Computed values

Calculations on an O atom (bonded to 2 In and 2 Ga at 1.87 to 2.30 Å) in non-crystalline In–Ga–Zn oxide with [In]:[Ga]:[Zn] = 2:2:1 (quenched structure 5, no defects) with HSE06 on r2SCAN geometries (remark: such values missed their lab check; a learned potential made the glass) yield an electric quadrupole coupling constant C_Q of the O-17 nucleus of -1.82 MHz.
With RPBE, we obtain for LiNbO3 (lithium niobate) (R3c, rhombohedral) (structure type LiNbO3, tensile axis ∥ [10-1-1], other σij = 0) (remark: not checked against measurements) an engineering tensile strain at peak stress of 6.2 %.
With r2SCAN+rVV10, we obtain for an I atom (in HfI3; bonded to Hf; accepting 2 H bonds from O; one of 3 alike) of the adsorbed product of the step O-H* + HfI4 → O-HfI3* + HI on hydroxylated α-Al2O3(0001), with 15.3 bridging OH per nm² (coverage 0.73 per nm²) (remark: the product may have lower forms) a d(I–Hf) of 2.91 angstrom, a closest H···acceptor contact distance in hydrogen bonds received from O–H groups of 2.84 angstrom and a Δz above the uppermost heavy atom of the adsorbate-free surface of 3.0 angstrom.
With ωB97M-V//r2SCAN+rVV10, we obtain for Ru(EtCp)2 adsorbed on a free monolayer of WSe2 (intact molecule, surface coverage 0.66 nm^-2) (remark: not checked against measurements) an adsorption energy (negative if bound) of -0.84 eV.
Calculations on the reaction Ru(EtCp)2 → C14H17Ru* + H* (by C-H scission; Ru(EtCp)2 = bis(ethylcyclopentadienyl)ruthenium) at a full inhibitor layer of 3-hexyne (bound by hexyne → C6H9* + ½ H2; 3.2 per nm²) on bare Ru(0001) (1.57 nm² cell) with rev-vdW-DF2//r2SCAN+rVV10 (remark: not checked against measurements; an unconfirmed saddle) yield an energy of the transition state with respect to the separated reactants of 1.48 eV, a barrier height measured from the adsorbed state of 2.14 eV and a transition-state destabilization by the inhibitor (positive if raised), inhibited minus uninhibited surface at their respective best sites of 3.31 eV.
Calculations on an F atom (bonded to Al, and to Cu of the surface; one of 2 alike) of intact adsorbed AlF3 on clean Cu(111) (adsorbed at an areal density of 1.14/nm²) with RPBE ΔSCF on r2SCAN+rVV10 geometries (remark: not checked against measurements) yield a F 1s binding energy shift relative to F bonded to Al in gas-phase AlF3 (work function of the adsorbate-free surface added) of -4.17 eV.
With HSE06, we obtain for Mn-doped m-Hf0.5Zr0.5O2 (P21/c), 6.25 cat% Mn, with 3.12% compensating O vacancies (fully relaxed, single Hf15Zr15Mn2O62 SQS) (remark: not checked against measurements) a mean optical dielectric constant of 4.32.
Calculations on an adlayer of dmbd on Al-terminated RuAl(100) (1.61 nm² cell, dmbd: 2,3-dimethylbutadiene) with rev-vdW-DF2 (remark: not checked against measurements) yield a mean adsorption energy per adsorbate at 0.6 per nm² (negative values mean binding) of -2.01 eV, a mean adsorption energy per adsorbate at 1.2 per nm² (negative values mean binding) of -2.05 eV, a mean adsorption energy per adsorbate at 1.9 per nm² (negative values mean binding) of -1.97 eV and a mean adsorption energy per adsorbate at 2.5 per nm² (negative values mean binding) of -1.85 eV.